Formula; Functional; Remark; Result
amorphous Hf48Ta27Mg25 oxide; r2SCAN with HSE06's shift; a learned potential made the glass; "theoretical optical band gap (Tauc) 5.14 eV; refractive index at a wavelength of 633 nm 2.040"
amorphous Si65Ta21La14 oxide; r2SCAN; a learned potential made the glass; ΔE_form -3.026 eV atom⁻¹
Ta-Ti-Nb-O glass (cation ratio Ta:Ti:Nb = 40:39:21); r2SCAN+rVV10; a learned potential made the glass; "gravimetric density 5.684 g/cm3; Young's modulus 90.8 GPa; average cation coordination number 5.55; average bond length 1.942 angstrom; per-atom formation energy -3.07 eV atom⁻¹"
amorphous Ge35As9Se56; r2SCAN+rVV10; a learned potential made the glass; "gravimetric density 4.424 g/cm3; Young's modulus 21.1 GPa; average coordination number Z 2.76; average bond length 2.415 angstrom; per-atom formation energy -0.151 eV atom⁻¹"